{"formula": "a-GaSnO_x (Ga:Sn = 1:1)", "xc": "r²SCAN", "remark": "a learned potential made the glass; not checked against measurements", "share of linked metal-oxygen polyhedra that share a corner [%]": 77, "share of linked metal-oxygen polyhedra that share an edge [%]": 23, "share of linked metal-oxygen polyhedra that share a face [%]": 0}